With DFT (PBEsol), we obtain for the (100) surface plane of tetragonal ordered In0.6Al0.4P [I-4m2] (8.1 Å film) an avg. NN distance rNN of 2.431 Å, a vertical distance between the film's topmost and bottommost nuclei of 6.756 Å and a minimum interatomic distance of 2.329 Å.

Calculations on a nanosheet of rhombohedral GeSb2STe3 [R3m] (1 layer) with rev-vdW-DF2 yield an avg. NN distance rNN of 2.911 Å, a z_max − z_min of the atomic positions of 10.69 Å and a unit cell dimension a of 4.151 Å.

Calculations on the (010) surface plane of orthorhombic TaWO4 [Cmmm] (14.1 Å film) with DFT (r2SCAN) yield an avg. NN distance rNN of 1.972 Å, a vertical distance between the film's topmost and bottommost nuclei of 13.81 Å and a minimum interatomic distance of 1.852 Å.

Calculations on a thin (0001)-oriented layer of tellurium (about 14 Å thick, with Se for the outermost Te) with DFT (PBE) (remark: doubtful) yield an avg. NN distance rNN of 2.684 Å, a z_max − z_min of the atomic positions of 10.62 Å and a distance from a substituent to the closest unsubstituted atom of the slab of 2.505 Å.

With PBE+D3(BJ), we obtain for a nanosheet of monoclinic HfSnS4 [C2/m] (1 layer) an avg. NN distance rNN of 2.551 Å, a z_max − z_min of the atomic positions of 2.945 Å, a unit cell dimension a of 3.627 Å and a unit cell dimension b of 6.360 Å.

Calculations on the (11-20) surface plane of rhombohedral Cd2PCl [R3m] (6.5 Å film) with DFT (r2SCAN) yield an avg. NN distance rNN of 2.465 Å, a vertical distance between the film's topmost and bottommost nuclei of 4.880 Å and a minimum interatomic distance of 2.409 Å.

Calculations on the (001) surface plane of alpha-tantalum (16.4 Å film) with DFT (PBEsol) yield an avg. NN distance rNN of 2.800 Å, a vertical distance between the film's topmost and bottommost nuclei of 14.50 Å and a minimum interatomic distance of 2.738 Å.

With DFT (PBEsol), we obtain for a thin (110)-oriented layer of SrCd (about 11 Å thick, with Ba for the outermost Sr) an avg. NN distance rNN of 3.391 Å, a z_max − z_min of the atomic positions of 8.988 Å and a distance from a substituent to the closest unsubstituted atom of the slab of 3.490 Å.